Computed values

Compound; Symmetry; System; Functional; Result
ordered Mg₀.₈Hg₀.₂Se₀.₄Te₀.₆; Imm2; -; PBEsol; "shear sound speed (polycrystalline) 1.675 km/s; Debye characteristic temperature from elastic data 179.7 K"
HfMoS₃Te; P3m1; (0001) in-plane biaxial strain of -0.8%; rVV10; min. optical phonon freq. at Γ (imag. as negative) 22.07 cm^-1